Computed values

harmonic transition-state theory on optB88-vdW//rev-vdW-DF2 run on the reaction CH3NCH* → CH3NC* + H* on Co/Si-terminated CoSi(100) (remark: the same calculation in rev-vdW-DF2 missed its lab check on barriers) finished: log10 kf(200 °C) in s⁻¹ = 4.9, log10 kf(300 °C) in s⁻¹ = 6.7, log10 kf(400 °C) in s⁻¹ = 7.9, 300 °C reverse rate constant per site at unit coverages, log10(k/s⁻¹) = 6.6
harmonic transition-state theory on RPBE//rev-vdW-DF2 run on *CNH → *CN + *H on TaSi2(10-12) (Si-terminated) (remark: the surface itself rearranges; the barrier may be far too high, as the path may not begin at the reactant's lowest pose) finished: log10 kf(200 °C) in s⁻¹ = 2.1, log10 kf(300 °C) in s⁻¹ = 4.2, log10 kf(400 °C) in s⁻¹ = 5.7, 300 °C reverse rate constant per site at unit coverages, log10(k/s⁻¹) = 5.2
harmonic transition-state theory on RPBE//rev-vdW-DF2 run on the reaction CHC(C)C* → CCC* + CH* on Ni(111) finished: log10 kf(200 °C) in s⁻¹ = 7.4, log10 kf(300 °C) in s⁻¹ = 8.5, log10 kf(400 °C) in s⁻¹ = 9.3, 300 °C reverse rate constant per site at unit coverages, log10(k/s⁻¹) = 3.9
harmonic transition-state theory on RPBE//rev-vdW-DF2 run on the reaction NH3* + O* → NH2* + OH* on N/Ti-terminated TiN(100) (remark: a lower minimum lies just before the saddle; no saddle was found on the path) finished: log10 of the forward rate constant in site⁻¹ s⁻¹ at 200 °C and unit coverages = 11.0, log10 of the forward rate constant in site⁻¹ s⁻¹ at 300 °C and unit coverages = 11.2, log10 of the forward rate constant in site⁻¹ s⁻¹ at 400 °C and unit coverages = 11.5
harmonic transition-state theory on r2SCAN+rVV10//rev-vdW-DF2 run on bond scission of adsorbed NH2N that gives NHN* and H* on molybdenum (110) (remark: the same calculation in rev-vdW-DF2 missed its lab check on barriers) finished: log10 kf(200 °C) in s⁻¹ = 3.2, log10 kf(300 °C) in s⁻¹ = 5.0, log10 kf(400 °C) in s⁻¹ = 6.3, 300 °C reverse rate constant per site at unit coverages, log10(k/s⁻¹) = -2.7
harmonic transition-state theory on optB88-vdW//rev-vdW-DF2 run on reaction Cu(cyclo[CCH2CH2CHCHCH2CH2CH])(hfac)* → Cu(hfac)* + cyclo[CCH2CH2CHCHCH2CH2CH]* on Al-terminated θ-CuAl2(001), hfac: hexafluoroacetylacetonate (remark: the same calculation in rev-vdW-DF2 missed its lab check on barriers; the surface itself rearranges; the saddle has no imaginary mode on a rigid slab) finished: log10 kf(200 °C) in s⁻¹ = 2.2, log10 kf(300 °C) in s⁻¹ = 4.0, log10 kf(400 °C) in s⁻¹ = 5.3
harmonic transition-state theory on optB88-vdW//rev-vdW-DF2 run on the reaction BO* → B* + O* on Al-terminated Al3Ta(110) (remark: the same calculation in rev-vdW-DF2 missed its lab check on barriers) finished: log10 kf(200 °C) in s⁻¹ = -2.1, log10 kf(300 °C) in s⁻¹ = 0.4, log10 kf(400 °C) in s⁻¹ = 2.2, 300 °C reverse rate constant per site at unit coverages, log10(k/s⁻¹) = 6.7
harmonic transition-state theory on RPBE//rev-vdW-DF2 run on bond scission of adsorbed BF2 that gives BF* and F* on iridium (111) finished: log10 kf(200 °C) in s⁻¹ = 1.1, log10 kf(300 °C) in s⁻¹ = 3.0, log10 kf(400 °C) in s⁻¹ = 4.4, 300 °C reverse rate constant per site at unit coverages, log10(k/s⁻¹) = 9.6
harmonic transition-state theory on optB88-vdW//rev-vdW-DF2 run on reaction cyclo[CH2CH2CHCHCH]* → CpH* + H* on Ru/Si-terminated CsCl-type RuSi(110) (remark: the same calculation in rev-vdW-DF2 missed its lab check on barriers) finished: log10 kf(200 °C) in s⁻¹ = 8.0, log10 kf(300 °C) in s⁻¹ = 9.0, log10 kf(400 °C) in s⁻¹ = 9.7, 300 °C reverse rate constant per site at unit coverages, log10(k/s⁻¹) = 8.5
harmonic transition-state theory on RPBE//rev-vdW-DF2 run on elementary step Si2Cl6* → SiCl2SiCl3* + Cl* on the Si-terminated (210) surface of TiSi (cell with b < c < a) (remark: DFT didn't follow the whole path; the saddle is mainly another motion than the bond's breaking; the reactant is unbound in this method, so this means little) finished: log10 kf(200 °C) in s⁻¹ = 9.5, log10 kf(300 °C) in s⁻¹ = 10.0, log10 kf(400 °C) in s⁻¹ = 10.4
harmonic transition-state theory on rev-vdW-DF2 run on reaction Ru(Cp)* → Ru(cyclo[CCHCHCHCH])* + H* on Ru(10-15) (remark: this method missed its lab check on barriers; the barrier may be far too high, as the path may not begin at the reactant's lowest pose) finished: log10 kf(200 °C) in s⁻¹ = 3.8, log10 kf(300 °C) in s⁻¹ = 5.4, log10 kf(400 °C) in s⁻¹ = 6.6, 300 °C reverse rate constant per site at unit coverages, log10(k/s⁻¹) = 4.6
harmonic transition-state theory on RPBE//rev-vdW-DF2 run on the reaction Mo(NH2)Cl5* → Mo(NH2)Cl4* + Cl* on Mo/N-terminated β-Mo2N(001) finished: log10 kf(200 °C) in s⁻¹ = 11.6, log10 kf(300 °C) in s⁻¹ = 11.9, log10 kf(400 °C) in s⁻¹ = 12.1, 300 °C reverse rate constant per site at unit coverages, log10(k/s⁻¹) = -11.0
harmonic transition-state theory on RPBE//rev-vdW-DF2 run on c-[C(O)CCHCHCH]* → CHCHCHCCO* on Cu(111) finished: log10 kf(200 °C) in s⁻¹ = 1.1, log10 kf(300 °C) in s⁻¹ = 3.4, log10 kf(400 °C) in s⁻¹ = 5.0, log10(k_rev/s⁻¹) at 300 °C = 4.6
harmonic transition-state theory on rev-vdW-DF2 run on dissociation of adsorbed CH2NCCH into adsorbed CH2NCC and H on the Ni/Si-terminated NiSi(111) surface (remark: this method missed its lab check on barriers; the surface itself rearranges; the barrier may be too low, as DFT didn't follow the whole path) finished: log10 kf(200 °C) in s⁻¹ = -3.3, log10 kf(300 °C) in s⁻¹ = -0.4, log10 kf(400 °C) in s⁻¹ = 1.7, 300 °C reverse rate constant per site at unit coverages, log10(k/s⁻¹) = 2.6, log10 of the reactive sticking coefficient at 300 °C = 0.0
harmonic transition-state theory on r2SCAN+rVV10//rev-vdW-DF2 run on elementary step CH3CH2CH3* → CH3CH2CH2* + H* on the Si-terminated (210) surface of HfSi (cell with b < c < a) (remark: the same calculation in rev-vdW-DF2 missed its lab check on barriers) finished: log10 kf(200 °C) in s⁻¹ = 1.6, log10 kf(300 °C) in s⁻¹ = 3.4, log10 kf(400 °C) in s⁻¹ = 4.7, 300 °C reverse rate constant per site at unit coverages, log10(k/s⁻¹) = 8.8, log10 of the reactive sticking coefficient at 300 °C = -7.6
harmonic transition-state theory on optB88-vdW//rev-vdW-DF2 run on reaction of RhF* with H* forming Rh* and HF* on Rh(111) (remark: the same calculation in rev-vdW-DF2 missed its lab check on barriers; the saddle is only one stage's, and another may be higher; DFT didn't follow the whole path) finished: log10 of the forward rate constant in site⁻¹ s⁻¹ at 200 °C and unit coverages = 2.9, log10 of the forward rate constant in site⁻¹ s⁻¹ at 300 °C and unit coverages = 4.7, log10 of the forward rate constant in site⁻¹ s⁻¹ at 400 °C and unit coverages = 5.9, 300 °C reverse rate constant per site at unit coverages, log10(k/s⁻¹) = 10.6
harmonic transition-state theory on r2SCAN+rVV10//rev-vdW-DF2 run on dissociation of adsorbed SiH3N(CH3)2 into adsorbed N(CH3)2 and SiH3 on the Si-terminated C54 TiSi2(111) surface (remark: the same calculation in rev-vdW-DF2 missed its lab check on barriers; only an estimate, as no saddle converged) finished: log10 kf(200 °C) in s⁻¹ = 8.2, log10 kf(300 °C) in s⁻¹ = 9.0, log10 kf(400 °C) in s⁻¹ = 9.5, 300 °C reverse rate constant per site at unit coverages, log10(k/s⁻¹) = 8.6, log10 of the reactive sticking coefficient at 300 °C = -0.2
harmonic transition-state theory on r2SCAN+rVV10//rev-vdW-DF2 run on *AlH2I → *AlH2 + *I on Al3Ti(110) (Al-terminated) (remark: the same calculation in rev-vdW-DF2 missed its lab check on barriers) finished: log10 kf(200 °C) in s⁻¹ = 10.3, log10 kf(300 °C) in s⁻¹ = 10.7, log10 kf(400 °C) in s⁻¹ = 11.0, 300 °C reverse rate constant per site at unit coverages, log10(k/s⁻¹) = 11.8, log10 of the reactive sticking coefficient at 300 °C = 0.0
harmonic transition-state theory on optB88-vdW//rev-vdW-DF2 run on the reaction CH2C* → CHC* + H* on Al/Rh-terminated RhAl(110) (remark: the same calculation in rev-vdW-DF2 missed its lab check on barriers) finished: log10 kf(200 °C) in s⁻¹ = 3.5, log10 kf(300 °C) in s⁻¹ = 5.2, log10 kf(400 °C) in s⁻¹ = 6.4, 300 °C reverse rate constant per site at unit coverages, log10(k/s⁻¹) = 4.0
harmonic transition-state theory on optB88-vdW//rev-vdW-DF2 run on cleavage of bromine from surface-bound SiBr2Cl2, with SiBrCl2 and Br both staying adsorbed, on tetragonal MoSi2(112) terminated by silicon (remark: the same calculation in rev-vdW-DF2 missed its lab check on barriers) finished: log10 kf(200 °C) in s⁻¹ = 8.2, log10 kf(300 °C) in s⁻¹ = 9.0, log10 kf(400 °C) in s⁻¹ = 9.5, 300 °C reverse rate constant per site at unit coverages, log10(k/s⁻¹) = -5.0, log10 of the reactive sticking coefficient at 300 °C = -3.1
harmonic transition-state theory on RPBE//rev-vdW-DF2 run on bond scission of adsorbed CH3N(CH2)CH3 that gives CH3N(CH)CH3* and H* on cobalt (0001) finished: log10 kf(200 °C) in s⁻¹ = 7.5, log10 kf(300 °C) in s⁻¹ = 8.5, log10 kf(400 °C) in s⁻¹ = 9.2, 300 °C reverse rate constant per site at unit coverages, log10(k/s⁻¹) = 7.7
harmonic transition-state theory on RPBE//rev-vdW-DF2 run on reaction Al(C2H5)(EtCp)* → Al(C2H5)* + (EtCp)* on Al/Co-terminated CoAl(110) (remark: the program warned about an electronic state; the saddle has no imaginary mode on a rigid slab) finished: log10 kf(200 °C) in s⁻¹ = 10.7, log10 kf(300 °C) in s⁻¹ = 11.1, log10 kf(400 °C) in s⁻¹ = 11.4
harmonic transition-state theory on optB88-vdW//rev-vdW-DF2 run on dissociation of cyclo[CH(SiI3)CHCHCHCH]* into cyclo[CH(SiI2)CHCHCHCH]* and I* on the Si-terminated IrSi(011) surface (axes b < a < c) (remark: the same calculation in rev-vdW-DF2 missed its lab check on barriers) finished: log10 kf(200 °C) in s⁻¹ = 8.7, log10 kf(300 °C) in s⁻¹ = 9.5, log10 kf(400 °C) in s⁻¹ = 10.1, 300 °C reverse rate constant per site at unit coverages, log10(k/s⁻¹) = -8.5, log10 of the reactive sticking coefficient at 300 °C = 0.0
harmonic transition-state theory on RPBE//rev-vdW-DF2 run on reaction CH2C(CH)O* + O* → CH2C(C)O* + OH* on the Pt(111) surface finished: log10 of the forward rate constant in site⁻¹ s⁻¹ at 200 °C and unit coverages = -0.5, log10 of the forward rate constant in site⁻¹ s⁻¹ at 300 °C and unit coverages = 1.9, log10 of the forward rate constant in site⁻¹ s⁻¹ at 400 °C and unit coverages = 3.6, 300 °C reverse rate constant per site at unit coverages, log10(k/s⁻¹) = 0.7
harmonic transition-state theory on r2SCAN+rVV10//rev-vdW-DF2 run on *SiH3OCH3 → *SiH2OCH3 + *H on NbSi2(10-12) (Si-terminated) (remark: the same calculation in rev-vdW-DF2 missed its lab check on barriers) finished: log10 kf(200 °C) in s⁻¹ = 13.0, log10 kf(300 °C) in s⁻¹ = 13.1, log10 kf(400 °C) in s⁻¹ = 13.1, log10 of the reactive sticking coefficient at 300 °C = 0.0
harmonic transition-state theory on RPBE//rev-vdW-DF2 run on *PF3 → *PF2 + *F on CoSi2(111) (Si-terminated) finished: log10 kf(200 °C) in s⁻¹ = 1.9, log10 kf(300 °C) in s⁻¹ = 3.8, log10 kf(400 °C) in s⁻¹ = 5.1, 300 °C reverse rate constant per site at unit coverages, log10(k/s⁻¹) = 4.0, log10 of the reactive sticking coefficient at 300 °C = -8.2
harmonic transition-state theory on r2SCAN+rVV10//rev-vdW-DF2 run on SiF2N(CH3)2* → N(CH3)2* + SiF2* reaction on silicon-terminated PtSi(011) (axes b < a < c) (remark: the same calculation in rev-vdW-DF2 missed its lab check on barriers) finished: log10 kf(200 °C) in s⁻¹ = 5.6, log10 kf(300 °C) in s⁻¹ = 6.9, log10 kf(400 °C) in s⁻¹ = 7.9, 300 °C reverse rate constant per site at unit coverages, log10(k/s⁻¹) = 7.5
harmonic transition-state theory on optB88-vdW//rev-vdW-DF2 run on conversion of PH* to H* + P* on a δ-Ni2Si(100) slab terminated by its Ni layer (bulk axes b < a < c) (remark: the same calculation in rev-vdW-DF2 missed its lab check on barriers) finished: log10 kf(200 °C) in s⁻¹ = 12.4, log10 kf(300 °C) in s⁻¹ = 12.6, log10 kf(400 °C) in s⁻¹ = 12.7
harmonic transition-state theory on r2SCAN+rVV10//rev-vdW-DF2 run on reaction Ta(N(CH3)2)(NH)* + H* → Ta(NH)* + HN(CH3)2* on N-terminated ε-TaN(10-11) (remark: the same calculation in rev-vdW-DF2 missed its lab check on barriers; the saddle is only one stage's, and another may be higher; DFT didn't follow the whole path) finished: log10 of the forward rate constant in site⁻¹ s⁻¹ at 200 °C and unit coverages = -10.4, log10 of the forward rate constant in site⁻¹ s⁻¹ at 300 °C and unit coverages = -6.2, log10 of the forward rate constant in site⁻¹ s⁻¹ at 400 °C and unit coverages = -3.2, 300 °C reverse rate constant per site at unit coverages, log10(k/s⁻¹) = 4.7
harmonic transition-state theory on r2SCAN+rVV10//rev-vdW-DF2 run on reaction AlH(N(CH3)2)* → Al(N(CH3)2)* + H* on Al-terminated RuAl(100) (remark: the same calculation in rev-vdW-DF2 missed its lab check on barriers) finished: log10 kf(200 °C) in s⁻¹ = 0.9, log10 kf(300 °C) in s⁻¹ = 3.1, log10 kf(400 °C) in s⁻¹ = 4.6, 300 °C reverse rate constant per site at unit coverages, log10(k/s⁻¹) = 9.6